| compound | system | method | remark | log10[k(250 °C)/s⁻¹] for the adsorbed precursor state reacting |
|---|---|---|---|---|
| methylated amorphous SiO2 with 2.8 × 10¹⁴ Si-CH3/cm² and 1.4 × 10¹⁴ OH/cm² (SiOCH model) | reaction O-[C4H12NSi]* + Ta(NMe2)5 → O-Ta(NMe2)4* + [C4H12NSi]NMe2 (Ta(NMe2)5 = pentakis(dimethylamido)tantalum) at a full inhibitor layer of bis(dimethylamino)dimethylsilane (bound by SiMe2(NMe2)2 + H* → SiC4H12N* + C2H7N; 0.7 per nm²), in-plane cell area 1.45 nm², pressure of the gas 10 Pa | transition-state theory on rev-vdW-DF2//r2SCAN+rVV10 | not checked against measurements; a higher saddle may lie on the way; from a constrained structure, not a true saddle; one patch of a glass that a learned potential made; the slab may have a lower form; with estimated vibrations | -15.3 |